{"compound": "the reaction MoO2F2* → MoO2F* + F* on Mo(110) precovered with 10.7 O per nm²", "system": "1.12 nm² cell", "method": "harmonic transition-state theory on optB88-vdW//rev-vdW-DF2", "remark": "the same calculation in rev-vdW-DF2 missed its lab check on clean surfaces' barriers; the layer rearranges into a higher form than its reference, and a lower one may exist; the layer has a lower arrangement that the search missed", "log10 of the forward rate constant in s⁻¹ at 200 °C": 10.1, "log10 of the forward rate constant in s⁻¹ at 300 °C": 10.5, "log10 of the forward rate constant in s⁻¹ at 400 °C": 10.8}
{"compound": "GaN (gallium nitride)", "system": "Fe substitutional on Ga complexed with a Si substitutional on Ga, charge +1, spin 5/2, about C1 symmetry, nucleus: Ga with 4 N at 1.94 to 1.96 Å, 3.2 Å from the atom with the most spin", "method": "hybrid DFT (HSE06)", "Voronoi atomic spin population ρ [electrons]": 0.009, "spin-up minus spin-down s occupation in the atom's PAW sphere [electrons]": 0.002, "atomic p spin population ρ_p (PAW sphere) [electrons]": 0.005, "integrated d spin density inside the atomic PAW sphere [electrons]": 0.004}
{"compound": "gaseous SnF3Cl", "system": "name: chlorotrifluorotin", "method": "G0W0@ωB97X-D3(BJ)//ωB97X-D3(BJ)", "BE of occupied level 1 (levels counted from the highest, degeneracies grouped) [eV]": 13.6}
{"compound": "gaseous H3PO4", "system": "name: phosphoric acid", "method": "binary-encounter-Bethe (BEB) theory on G0W0 levels//ωB97X-D3(BJ)", "remark": "this method missed its lab check", "maximum total electron-impact ionization cross section [Å²]": 9.81}
{"compound": "AlN (aluminum nitride)", "system": "Sc substitutional on Al complexed with a vacant Al site, μ_tot(q = -2) = 1 μB, μ_tot(q = -3) = 0 μB, q = -2 in a metastable atomic configuration", "method": "DFT (r2SCAN)", "ΔQ in the one-dimensional configuration coordinate diagram (-2/-3) [amu^½ Å]": 1.48, "largest atom displacement on changing charge state, -2/-3 [angstrom]": 0.19}
{"compound": "As-vacancy defect close to the HfO2-on-InAs(001) interface (InAs termination: In)", "system": "interface 1 (HfO2 on the upper cation-terminated (001) face of InAs), 1.9 Å into InAs, bonded to 4 In", "method": "hybrid DFT (HSE06)", "remark": "one site in one model; shallow levels aren't counted", "thermodynamically stable charge state for E_F at the InAs valence band maximum [e]": 3, "most stable defect charge when the Fermi energy is at the bottom of the InAs conduction band [e]": 1}
{"compound": "bixbyite indium(III) oxide", "space_group": "Ia-3, no. 206", "system": "Ag substitutional on In, ground-state configuration in each charge state", "method": "DFT (r2SCAN)", "remark": "the supercell may bias an open shell's anisotropy; not checked against measurements", "lowest diagonal component of the elastic dipole tensor in its principal axes, for charge state +1 and a Fermi level at the valence band edge (positive if it swells the crystal) [eV]": -4.1, "intermediate principal value of the force dipole tensor (elastic dipole, positive for dilation of the crystal) in the +1 charge state, E_F at the valence band top [eV]": -1.1, "largest elastic dipole eigenvalue at charge +1, Fermi energy at the valence-band maximum (positive if the lattice expands) [eV]": 0.4}
{"compound": "amorphous In-Ga-Zn oxide (In:Ga:Zn = 1:1:2)", "system": "Zn atom (with a share of the trapped electrons; neighbours O at 1.90, 2.02 and 2.09 Å; nearest metal Ga at 2.46 Å; 1.81 Å from the defect) at an O vacancy with one H 2.1 Å away (charge -1; as H on metal; the missing O was bonded to 1 Ga and 3 Zn; the metals nearest to the vacant site are Ga at 1.5 Å, Zn at 1.7 Å, Zn at 1.8 Å, Zn at 2.0 Å and Zn at 3.3 Å)", "method": "LAK on r2SCAN geometries", "remark": "such values missed their lab check; a learned potential made the glass; it may ionize in a larger cell; metals trap two of the electrons, and in HSE06 such forms are almost never as stable as charge +1; the sign means little, as η is near 1", "C_Q(⁶⁷Zn) [MHz]": -21.3, "quadrupolar asymmetry parameter η_Q": 0.94}
{"compound": "gas-phase reaction MoOF4 + Si(OCH3)(OSiH3)3 → Mo(OSi(OSiH3)3)(CH3O)F4", "system": "second reactant: a molecular model of a methoxy group; surface modeled: silica", "method": "PW6B95-D3(BJ)//ωB97X-D3(BJ) (ωB97X-V for some structures)", "remark": "not checked against measurements", "activation enthalpy ΔH‡ at 298 K for the singlet pathway from isolated reactants [kJ/mol]": 43.1}
{"compound": "alpha-aluminum oxide", "system": "Si substitutional on Al complexed with an Y substitutional on Al, charge 0, spin 1/2, about C3 symmetry, nucleus: Al with 6 O at 1.83 to 2.01 Å, 3.39 Å from the atom with the most spin, mean of 3 alike", "method": "DD-PBE0 on HSE06 geometries", "remark": "this charge is never the stable one", "²⁷Al quadrupolar coupling constant [MHz]": 3.30, "Voronoi atomic spin population ρ [electrons]": 0.002}
{"compound": "beta-Ga2O3", "space_group": "C2/m", "system": "Li on Ga's site next to Sn on Ga's site, charge +1, spin 1, on the Ga site with 4 O at a mean 1.84 Å and the Ga site with 6 O at a mean 2.00 Å, about Cs symmetry, nucleus: Ga with 4 O at 1.82 to 1.86 Å, 3.31 Å from the atom with the most spin, mean of 2 alike", "method": "hybrid DFT (HSE06)", "remark": "the isotropic part lacks core polarization", "isotropic hf interaction constant a of ⁶⁹Ga [MHz]": -7.06, "b(⁶⁹Ga) (axial hf term, A∥ = a + 2b) [MHz]": 0.27}
{"compound": "clean (100) facet of the cubic polymorph of TaN (distorted structure)", "system": "Si atom (in SiH2; bonded to 2 H, and to N of the surface) of reacted SiH3Cl (split into SiH2 (on N and Ta), H (on Ta) and Cl (on Ta)), coverage 0.65 × 10¹⁴ cm⁻²", "method": "r2SCAN+rVV10", "remark": "the thin slab distorts; the surface is metastable, as it has a lower form; other products may be lower", "smallest bond length d(Si–H) [angstrom]": 1.69, "maximum Si–H bond length [angstrom]": 1.70, "adsorbate–substrate bond distance d(Si–N) [angstrom]": 1.79, "z coordinate relative to the highest non-hydrogen atom of the slab without adsorbate [angstrom]": 1.9}
{"compound": "A-lanthana", "system": "Cr substitutional on La, charge -2, spin 5/2, about C1 symmetry, nucleus: O with 4 La at 2.33 to 2.65 Å, 2.89 Å from the atom with the most spin", "method": "PBEsol on HSE06 geometries", "remark": "this charge is never the stable one; the ground state is unsure", "a_iso(¹⁷O) [MHz]": -3.94, "¹⁷O anisotropic hfi parameter (A∥ − a)/2 [MHz]": -1.10, "quadrupolar coupling constant χ of oxygen-17 [MHz]": -1.84, "Voronoi atomic spin population ρ [electrons]": 0.069}
{"compound": "non-crystalline In–Ga–Zn oxide with [In]:[Ga]:[Zn] = 1:4:1", "system": "Ga atom (bonded to 5 O; 3.48 Å from the defect) at an O vacancy (charge 0; the missing O was bonded to 1 In, 2 Ga and 1 Zn; nearest metals Ga at 1.5 Å, Zn at 1.7 Å, Ga at 2.3 Å, In at 2.3 Å and Ga at 3.5 Å)", "method": "LAK on r2SCAN geometries", "remark": "such values missed their lab check; a learned potential made the glass", "⁷¹Ga QCC (C_Q) [MHz]": 24.3}
{"compound": "Ge dangling bond (backed by three Si) with added OH near the interface of SiO2 on relaxed Si0.75Ge0.25(001)", "system": "0.6 Å from interface 2 on the Si0.75Ge0.25 side", "method": "HISS", "remark": "one site in one model; the site was built around H, so may be tight; a lower structure may be missing; not checked against measurements", "OH binding energy (positive = bound) vs. the free radical, charge state 0 before and after [eV]": 3.71, "E_b (positive = bound) vs. free OH radical, E_F = E_VBM of Si0.75Ge0.25 [eV]": 3.71, "energy to remove the bound OH as a free radical, with E_F at mid-gap of Si0.75Ge0.25 [eV]": 3.70, "E_b(OH) relative to the isolated OH radical, E_b > 0 if bound, E_F = E_C of Si0.75Ge0.25 [eV]": 3.07}
{"compound": "Ru (ruthenium)", "space_group": "P6_3/mmc, no. 194", "system": "ordered alloy formed by replacing 1 out of every 16 Ru atoms with Te, electrically neutral P-6m2 cell of Ru15Te, tensile test along [0001], fully relaxed apart from the imposed strain", "method": "RPBE", "tensile Cauchy stress σ at a strain of 1% [GPa]": 4.11, "tensile Cauchy stress σ at a strain of 2.5% [GPa]": 9.88, "tensile Cauchy stress σ at a strain of 5% [GPa]": 18.3, "tensile Cauchy stress σ at a strain of 7.5% [GPa]": 24.6, "tensile Cauchy stress σ at a strain of 10% [GPa]": 28.5, "tensile Cauchy stress σ at a strain of 11.2% [GPa]": 29.6}
{"compound": "HfZrO4 (HZO)", "space_group": "Pc, no. 7", "system": "N substitutional on O complexed with a Ta substitutional on Hf, polar orthorhombic phase, Hf and Zr in alternate (001) planes, charge -1, spin 1/2, on the O site with 2 Hf and 2 Zr at a mean 2.19 Å, about C1 symmetry, nucleus: O with 1 Hf at 2.01 Å, 1 Ta at 2.14 Å and 1 Zr at 2.15 Å, 2.14 Å from the atom with the most spin", "method": "hybrid DFT (HSE06)", "a_iso(¹⁷O) [MHz]": 0.44, "¹⁷O anisotropic hfi parameter (A∥ − a)/2 [MHz]": -3.15, "quadrupolar coupling constant χ of oxygen-17 [MHz]": 2.18, "electric field gradient asymmetry parameter": 0.47, "Voronoi atomic spin population ρ [electrons]": 0.039, "atomic p spin population ρ_p (PAW sphere) [electrons]": 0.005}
{"compound": "H3PO4-promoted Si–O hydrolysis in water of Si(CH3)(OH)2-OH (a cluster model of low-k organosilicate glass)", "system": "3 additional explicit H₂O, etchant at 1 mol L⁻¹, associative reaction path", "method": "PBE0-D3(BJ)/SMD//B3LYP-D4", "remark": "this method missed its lab check; the change with temperature is unreliable", "log10 of the Eyring rate constant per bond (s⁻¹) at 80 °C and 1 M etchant": -0.6, "log10 of the Eyring rate constant per bond (s⁻¹) at 160 °C and 1 M etchant": -0.1}
{"compound": "Si (silicon)", "system": "interstitial N atom complexed with an interstitial O atom, total magnetic moment 0 μB for q = +1 and 1 μB for q = 0", "method": "HISS + one-dimensional multiphonon theory with HSE06 coupling", "remark": "one charge is never the lowest (negative U); one vibration describes it poorly; from an extrapolated curve; other routes probably dominate; such values missed their lab check badly, and real capture can be far faster", "direct nonradiative multiphonon electron capture cross section at T = 300 K, initial charge state +1 [cm²]": 1.8e-16}
{"compound": "anatase TiO2:Y,Sb (1 Y and 1 Sb at Ti sites, 16-formula-unit cell)", "system": "most favorable arrangement found, no external stress", "method": "r2SCAN+rVV10", "remark": "this method missed its lab check; the rutile cell can't hold a distortion that may lower it; these methods wrongly put other TiO2 phases below rutile", "ΔE_tot w.r.t. the rutile-type phase [meV per formula unit]": 25.1}
{"compound": "O vacancy near the interface of HfO2/SiO2 on Si(001)", "system": "2.3 Å deep in a-SiO2 beyond interface no. 3 (second interface of SiO2 with HfO2), site bound to 2 Si", "method": "TASK", "remark": "one site in one model; one charge is only metastable; includes a wider rearrangement of the stack; not converged with the cell's size; the same calculation in HSE06 missed its lab check", "thermodynamic charge-state transition energy (+2/0) from the top of the silicon valence band [eV]": -0.64}
{"compound": "BAs", "space_group": "F-43m", "system": "in shear on (110) along [1-10], other stresses relaxed", "method": "DFT (r2SCAN)", "effective elastic constant of the slowest sound wave at shear strain γ = 35% [GPa]": 11.1}
{"compound": "non-crystalline In–Ga–Zn oxide with [In]:[Ga]:[Zn] = 2:1:1", "system": "O atom (bonded to 2 In and 1 Ga; to 3 In and 1 Ga without the defect; 3.19 Å from the defect) at an O vacancy (charge 0; the missing O was bonded to 1 In, 2 Ga and 1 Zn; nearest metals Ga at 1.6 Å, Ga at 1.6 Å, In at 2.2 Å, Zn at 2.4 Å and In at 3.7 Å)", "method": "LAK on r2SCAN geometries", "remark": "such values missed their lab check; a learned potential made the glass; the sign means little, as η is near 1", "C_Q (e²qQ/h) of ¹⁷O [MHz]": -3.59}
{"compound": "β-silicon nitride", "system": "Ge substitutional on Si complexed with a P substitutional on Si, μ_tot(q = -1) = 0 μB, μ_tot(q = -2) = 1 μB, q = -2 in a metastable atomic configuration", "method": "DFT (r2SCAN)", "remark": "it has rearranged away from the named sites; one charge is never the lowest (negative U); such barriers missed their lab check, and real ones can be far lower", "electron capture barrier E_b (classical, CCD, initial charge state q = -1) [eV]": 0.20}